First-principles data

Compound, Case, Method, Remark, Result
bare Co(0001) surface, "tetrakis(dimethylamido)hafnium adsorbed on a full inhibitor layer of (dimethylamino)trimethylsilane (bound by SiMe3(NMe2) → SiC5H14N* + ½ H2; 2.0 per nm²), less one molecule per cell,, surface cell area 1.47 nm²", transition-state theory on optB88-vdW//r2SCAN+rVV10, not checked against measurements; with estimated vibrations, "E_a(molecular desorption, 250 °C) in the Arrhenius rate law 1.26 eV; log10 of the rate coefficient for molecular desorption in s⁻¹ at 150 °C 4.1; log10 of the rate coefficient for molecular desorption in s⁻¹ at 250 °C 7.0; log10 of the rate coefficient for molecular desorption in s⁻¹ at 350 °C 8.9"
elementary step SiClF3* → SiClF2* + F* at the Ni/Si-terminated (111) surface of NiSi, -, r2SCAN+rVV10//rev-vdW-DF2, the same calculation in rev-vdW-DF2 missed its lab check; the saddle is mainly another motion than the bond's breaking, "activation energy from the adsorbed reactant 0.77 eV; E_a,app (from the gas-phase reactant) 0.44 eV"